DFT results

## orthorhombic Ag2BaSiO3Se (#35), -2% biaxial strain in the (100) plane
DFT-HSE06 results
mean electron effective mass: 0.34 electron masses

## cubic molybdenum hexafluoride (MoF6) (#229), at 6 GPa
DFT-r2SCAN results
remark: doubtful
mean electron effective mass: 4.71 electron masses

## trigonal Ti3Si5C8 (#156), on the lattice of Zr3Si5C8
MGGAC results
mean electron effective mass: 1.45 electron masses

## orthorhombic strontium pyroniobate (Sr2Nb2O7) (#36)
DFT-PBEsol results
mean electron effective mass: 0.89 electron masses

## orthorhombic Cd2Mg2S2SeTe (#38)
DFT-PBEsol results
mean electron effective mass: 0.16 electron masses

## tetragonal AlGaCu2S4 (#82)
DFT-PBEsol results
mean electron effective mass: 0.18 electron masses

## tetragonal ordered In0.2Sc0.8N (#87)
LAK results
mean electron effective mass: 0.53 electron masses

## tetragonal CuRbC2 (#131)
PBEsol+D3 results
mean electron effective mass: 0.40 electron masses